{"compound": "rearranged form of fluorinated wurtzite ZnO(10-10), with F", "system": "recoil ejection of Zn from the surface, Zn kicked along the outward surface normal, bonded by 4 Zn-F and 1 Zn-O bonds, 1.34 Å beneath the topmost atom, 1.34 nm² supercell, T = 0 K", "method": "r2SCAN molecular dynamics", "remark": "not checked against measurements; may be off, as the trajectory didn't conserve energy well", "outward kinetic energy left to the ZnF2 once it has escaped (estimated after a recoil of 4.854 eV) [eV]": 0.05}